According to ωB97M-V without VV10//ωB97X-D3(BJ), gaseous C(OH) (name: hydroxocarbon) (remark: not checked against measurements) has an orientationally averaged static electronic polarizability of 2.86 Å^3.
According to ωB97M-V without VV10//ωB97X-D3(BJ), gaseous Sb(SiMe3)3 (name: tris(trimethylsilyl)antimony) (remark: not checked against measurements) has an orientationally averaged static electronic polarizability of 36.0 Å^3.
According to ωB97M-V without VV10//ωB97X-D3(BJ), gaseous TaH (name: tantalum monohydride) (remark: not checked against measurements; a ground state's spin is unsure) has an orientationally averaged static electronic polarizability of 11.5 Å^3.
According to ωB97M-V without VV10//ωB97X-D3(BJ), gaseous Ni(CO)2(PMe3) (name: dicarbonyl(trimethylphosphine)nickel) (remark: not checked against measurements) has an orientationally averaged static electronic polarizability of 18.6 Å^3.
At the ωB97M-V without VV10//ωB97X-D3(BJ) level, gaseous ZnCl (name: zinc monochloride) (remark: not checked against measurements) shows an orientationally averaged static electronic polarizability of 7.11 Å^3.
According to ωB97M-V without VV10//ωB97X-D3(BJ), gaseous ReO2(NH2) (name: amidodioxorhenium) (remark: not checked against measurements) has an orientationally averaged static electronic polarizability of 8.03 Å^3.
At the ωB97M-V without VV10//ωB97X-D3(BJ) level, gaseous Sc(NCO)3 (name: tris(isocyanato)scandium) (remark: not checked against measurements) shows an orientationally averaged static electronic polarizability of 15.3 Å^3.
At the ωB97M-V without VV10//ωB97X-D3(BJ) level, gaseous BMeBr2 (name: dibromo(methyl)borane) (remark: not checked against measurements) shows an orientationally averaged static electronic polarizability of 10.4 Å^3.
At the ωB97M-V without VV10//ωB97X-D3(BJ) level, gaseous AlMe(dmae) (name: (2-dimethylaminoethoxo)(methyl)aluminium) (remark: not checked against measurements) shows an orientationally averaged static electronic polarizability of 17.2 Å^3.
At the ωB97M-V without VV10//ωB97X-D3(BJ) level, gaseous AsMe2 (name: dimethylarsenic) (remark: not checked against measurements) shows an orientationally averaged static electronic polarizability of 8.96 Å^3.
According to ωB97M-V without VV10//ωB97X-D3(BJ), gaseous GaMeBr2 (name: dibromo(methyl)gallium) (remark: not checked against measurements) has an orientationally averaged static electronic polarizability of 12.7 Å^3.
According to ωB97M-V without VV10//ωB97X-D3(BJ), gaseous PbMe (name: methyllead) (remark: not checked against measurements) has an orientationally averaged static electronic polarizability of 10.4 Å^3.
At the ωB97M-V without VV10//ωB97X-D3(BJ) level, gaseous SbH2(iPr) (name: dihydrido(isopropyl)antimony) (remark: not checked against measurements) shows an orientationally averaged static electronic polarizability of 12.5 Å^3.
At the ωB97M-V without VV10//ωB97X-D3(BJ) level, gaseous SiF3(NHtBu) (name: (tert-butylamino)trifluorosilane) (remark: not checked against measurements) shows an orientationally averaged static electronic polarizability of 11.8 Å^3.
According to ωB97M-V without VV10//ωB97X-D3(BJ), gaseous SF2 (name: sulfur difluoride) (remark: not checked against measurements) has an orientationally averaged static electronic polarizability of 3.56 Å^3.
At the ωB97M-V without VV10//ωB97X-D3(BJ) level, gaseous CuCl(NH2) (name: amidochlorocopper) (remark: not checked against measurements) shows an orientationally averaged static electronic polarizability of 9.51 Å^3.
At the ωB97M-V without VV10//ωB97X-D3(BJ) level, gaseous SiH3(CF3) (name: (trifluoromethyl)silane) (remark: not checked against measurements) shows an orientationally averaged static electronic polarizability of 6.56 Å^3.
At the ωB97M-V without VV10//ωB97X-D3(BJ) level, gaseous GeF2 (name: difluorogermylene) (remark: not checked against measurements) shows an orientationally averaged static electronic polarizability of 4.38 Å^3.
According to ωB97M-V without VV10//ωB97X-D3(BJ), gaseous Mn(OAc)2 (name: bis(acetato)manganese) (remark: not checked against measurements) has an orientationally averaged static electronic polarizability of 12.3 Å^3.
At the ωB97M-V without VV10//ωB97X-D3(BJ) level, gaseous SiMeCl (name: chloro(methyl)silicon) (remark: not checked against measurements) shows an orientationally averaged static electronic polarizability of 8.86 Å^3.
At the ωB97M-V without VV10//ωB97X-D3(BJ) level, gaseous MgCl(OMe) (name: chloro(methoxo)magnesium) (remark: not checked against measurements) shows an orientationally averaged static electronic polarizability of 7.79 Å^3.
At the ωB97M-V without VV10//ωB97X-D3(BJ) level, gaseous TiFCl2 (name: dichlorofluorotitanium) (remark: not checked against measurements) shows an orientationally averaged static electronic polarizability of 9.08 Å^3.
At the ωB97M-V without VV10//ωB97X-D3(BJ) level, gaseous IrH (name: iridium monohydride) (remark: not checked against measurements) shows an orientationally averaged static electronic polarizability of 6.02 Å^3.
At the ωB97M-V without VV10//ωB97X-D3(BJ) level, gaseous SnCl3(SMe) (name: trichloro(methanethiolato)tin) (remark: not checked against measurements) shows an orientationally averaged static electronic polarizability of 16.9 Å^3.
According to ωB97M-V without VV10//ωB97X-D3(BJ), gaseous TiCl4(PH3) (name: tetrachloro(phosphine)titanium) (remark: not checked against measurements) has an orientationally averaged static electronic polarizability of 18.8 Å^3.
According to ωB97M-V without VV10//ωB97X-D3(BJ), gaseous AlCl3(CO) (name: carbonyltrichloroaluminium) (remark: not checked against measurements) has an orientationally averaged static electronic polarizability of 11.5 Å^3.
At the ωB97M-V without VV10//ωB97X-D3(BJ) level, gaseous In(tBu)2 (name: bis(tert-butyl)indium) (remark: not checked against measurements) shows an orientationally averaged static electronic polarizability of 23.8 Å^3.
According to ωB97M-V without VV10//ωB97X-D3(BJ), gaseous RuOBr2 (name: dibromooxoruthenium) (remark: not checked against measurements; a ground state's spin is unsure) has an orientationally averaged static electronic polarizability of 12.9 Å^3.
According to ωB97M-V without VV10//ωB97X-D3(BJ), gaseous Ru(allyl)(CO)2 (name: (allyl)dicarbonylruthenium) (remark: not checked against measurements) has an orientationally averaged static electronic polarizability of 15.3 Å^3.
At the ωB97M-V without VV10//ωB97X-D3(BJ) level, gaseous WF6(NMe3) (name: hexafluoro(trimethylamine)tungsten) (remark: not checked against measurements) shows an orientationally averaged static electronic polarizability of 14.1 Å^3.
At the ωB97M-V without VV10//ωB97X-D3(BJ) level, gaseous SnOCl (name: chlorooxotin) (remark: not checked against measurements) shows an orientationally averaged static electronic polarizability of 8.74 Å^3.
At the ωB97M-V without VV10//ωB97X-D3(BJ) level, gaseous RuCl(CO)3 (name: tricarbonylchlororuthenium) (remark: not checked against measurements) shows an orientationally averaged static electronic polarizability of 14.4 Å^3.